Formula; Method; Remark; Enthalpy change of the reaction at 298 K [kJ/mol]
gas-phase proton-transfer reaction WCl₂F₄ + HCl → WCl₃F₃ + HF; PW6B95-D3(BJ)//ωB97X-D3(BJ); the same calculation in ωB97M-V missed its lab check on transition metals' reaction enthalpies; 31.5
abstraction reaction HfF₄ + GeH₃ → HfF₃ + GeH₃F in the gas phase; r2SCAN-D4//ωB97X-D3(BJ); "the same calculation in ωB97M-V missed its lab check on transition metals' reaction enthalpies; strong spin-orbit coupling is left out"; 134.9
gas-phase proton-transfer reaction SiH₃N(CH₃)₂ + CH₃CH₂OH → SiH₃OCH₂CH₃ + HN(CH₃)₂; r2SCAN-D4//ωB97X-D3(BJ); -; -43.4
gas-phase ligand exchange TiHCpCl2 + SiH4 → TiH2CpCl + SiH3Cl; PW6B95-D3(BJ)//ωB97X-D3(BJ); not checked against measurements; 108.3